Computed values

When Te on Si's site in diamond cubic Si (Fd-3m) (charge +1, spin 1/2, about Td symmetry, nucleus: Si with 4 Si at 2.36 Å, 4.49 Å from the atom with the most spin, mean of 6 alike) is calculated with PBEsol on HSE06 geometries (remark: probably depends on the cell's size; sensitive to the k-mesh; the isotropic part lacks core polarization), the A_iso(²⁹Si) is -16.4 MHz and the anisotropic ²⁹Si hyperfine constant b (A∥ = a + 2b) is 0.07 MHz.